Simulation summary

PbNiMo2O8 [P-3m1] by r²SCAN+U => mean Bader basin volume (Pb) 21.1 Å³, mean Bader basin volume (Ni) 8.7 Å³, mean Bader basin volume (Mo) 11.1 Å³, mean Bader basin volume (O) 16.5 Å³
CaMg8Cu4 [I4/mmm] by DFT-r2SCAN => mean Bader basin volume (Ca) 15.6 Å³, mean Bader basin volume (Mg) 9.8 Å³, mean Bader basin volume (Cu) 37.5 Å³